Crystal & Symmetry & Functional & Average Bader charge of K [e] & Average Bader charge of Sn [e] & Average Bader charge of S [e] & Average Bader charge of O [e] & Average Bader charge of F [e] \\
\hline
KSn(SO4)F & P-1 & r²SCAN & 0.90 & 1.57 & 4.06 & -1.43 & -0.80 \\